First-principles data

1. the gas-phase dissociative electron attachment e⁻ + PH2(CF3) → PH2 + CF3⁻: CCSD(T)//ωB97X-D3(BJ) (remark: not checked against measurements) thermodynamic threshold (T = 0 K) 1.31 eV